First-principles data

- anhydrous copper nitroprusside (C5CuFeN6O), (001) plane strained biaxially by +2.4%, remaining dimensions unchanged: WC highest spin magnetic moment among all atomic sites 0.640 μB
- CHf2Mg (R3m): GGA-PBEsol bulk modulus B0 102 GPa
- CaC6 (R-3m): HSE density of electronic states g(E) within roughly 0.2 eV on either side of the Fermi level 0.177 states/eV per atom
- Ba2O6Pb3Sn (P1): GGA-PBEsol one-third of the trace of the high-frequency dielectric tensor 5.871, directionally averaged long-wavelength refractive index 2.423
- OsP4 (C222_1): LAK effective mass of electrons 0.36 m_0
- AuCoP2Sr2 (P-6m2): WC density of electronic states g(E) within roughly 0.2 eV on either side of the Fermi level 0.562 states/eV per atom
- HfPdGe (F-43m): GW (G0W0@PBE) calculated smallest direct gap 2.072 eV
- Br4CaCl2Li2Mg (P1): PET-MAD-S 1.6+D3(BJ) (machine-learned potential) atomic volume 24.1 Å^3/atom